Computed values

Calculations on Hf2TcRh [Fm-3m] with r²SCAN yield an E_surf for the lowest-energy termination of the most easily formed face of 2.06 J/m2 and a work function ϕ of the energetically favoured termination of the easiest-to-form crystal face of 4.33 eV.